formula, space group, method, result, lab value
LiTl2GaF6, Fm-3m, r2SCAN meta-GGA, high-frequency relative permittivity 3.04; lowest zone-centre optical mode frequency 62 cm⁻¹; maximum phonon frequency ω_max at Γ (with NAC) 496 cm⁻¹, -
NaTlS2, I4/mcm, r2SCAN meta-GGA, high-frequency relative permittivity 6.43; min. optical phonon freq. 21 cm⁻¹; maximum phonon frequency ω_max at Γ (with NAC) 316 cm⁻¹; frequency of Na vibrating in phase with its periodic images 98 cm⁻¹, -
LiBi3S5, C2/m, r2SCAN meta-GGA, high-frequency relative permittivity 11.34, -
HfSe2Cl2, C2/m, r2SCAN meta-GGA, high-frequency relative permittivity 5.59, -
NaMo2P4H, P2_1/m, r2SCAN meta-GGA, high-frequency relative permittivity 16.93, -
V2O5 (vanadium pentoxide), P2_12_12_1, r2SCAN meta-GGA, high-frequency relative permittivity 5.10; min. optical phonon freq. 46 cm⁻¹; maximum phonon frequency ω_max at Γ (with NAC) 1058 cm⁻¹; maximum refractive index n over all polarization directions 2.27; maximum principal value of the vanadium Born effective charge tensor 7.68 e, V2O5 (Pmmn): electronic permittivity 4
FeSbS, P21/c, r2SCAN meta-GGA, high-frequency relative permittivity 22.85; min. optical phonon freq. 110 cm⁻¹; maximum phonon frequency ω_max at Γ (with NAC) 444 cm⁻¹; maximum refractive index n over all polarization directions 4.83; average Born effective charge of Fe -5.81 e, -
K2NbO3F, I4mm, r2SCAN meta-GGA, high-frequency relative permittivity 3.47, -
PbHfO3 (lead hafnate), R3m, r2SCAN meta-GGA, high-frequency relative permittivity 5.31; lowest zone-centre optical mode frequency 77 cm⁻¹; maximum phonon frequency ω_max at Γ (with NAC) 668 cm⁻¹; mean infrared-active phonon frequency 104 cm⁻¹, -
SrLa4Ti4O15, P321, r2SCAN meta-GGA, high-frequency relative permittivity 5.57; lowest zone-centre optical mode frequency 49 cm⁻¹; maximum phonon frequency ω_max at Γ (with NAC) 795 cm⁻¹; mean infrared-active phonon frequency 108 cm⁻¹, -
KBO2, R-3m, HSE06 hybrid DFT, high-frequency relative permittivity 1.91; lowest zone-centre optical mode frequency 121 cm⁻¹; maximum phonon frequency ω_max at Γ (with NAC) 2098 cm⁻¹, -
ScNiAs, F-43m, DFT (PBEsol), high-frequency relative permittivity 17.37; lowest zone-centre optical mode frequency 216 cm⁻¹; maximum phonon frequency ω_max at Γ (with NAC) 291 cm⁻¹; average Born effective charge of Ni -2.55 e; maximum refractive index n over all polarization directions 4.17, -